DFT results

Ti5Si3 [P6_3/mcm, no. 193], N interstitial migration
functional: RPBE on rescaled r²SCAN geometries
remark: not checked against measurements
[001] migration barrier ΔE_mig without zero-point vibrational energy (ZPVE): 2.83 eV
diffusion barrier along [001] with r2SCAN zero-point correction: 2.82 eV